Computed values

1. SrAu4Ga8Si (space group P4mm): DFT-r2SCAN interband ε2 (3 eV) 16, interband ε2 (5 eV) 5.2
2. Mg3Au2Bi (space group P4/mmm): DFT-r2SCAN colour CIELAB (L*) 92, colour CIELAB (a*) 2, colour CIELAB (b*) 0.00, colour CIELAB (C*) 2
3. Rb4U3SnO12 (space group Im-3m), Mössbauer hyperfine parameters of 119Sn: DFT-r2SCAN isomer shift against CaSnO3 or SnO2 (Sn) 4.21 mm/s, quadrupole splitting (Sn) 0.00 mm/s
4. CaLaIn6 (space group P4/mmm): DFT-r2SCAN interband ε2 (0.5 eV) 55, interband ε2 (0.75 eV) 62, interband ε2 (1 eV) 52, interband ε2 (1.25 eV) 50, interband ε2 (1.5 eV) 39, interband ε2 (2 eV) 18
5. La2HfO5 (space group Cmcm): DFT-r2SCAN bulk modulus 129 GPa
6. Ba2CdTeO6 (space group R-3): r2SCAN shifted to the HSE06 gap onset of direct absorption at 1 per μm 3.57 eV, calculated onset above band gap 0.65 eV, onset of direct absorption at 10 per μm 5.00 eV, direct absorption at 589 nm 0.00 per μm, efficiency of an ideal solar cell 0.5 μm thick by direct absorption 1.4 %
7. potassium tetrafluoroscandate (space group C2/m): DFT-r2SCAN elastic constant (C46) -1.8 GPa
8. C40H24F4N2O8Ru2 (space group P-1): r2SCAN+rVV10 plasma frequency 0.40 eV, rms Fermi velocity 0.75 ×10⁵ m/s, resistivity times mean free path 403 ×10⁻¹⁶ Ω m², lowest plasma frequency 0.02 eV, highest plasma frequency 0.70 eV, resistivity times mean free path along best axis 139 ×10⁻¹⁶ Ω m²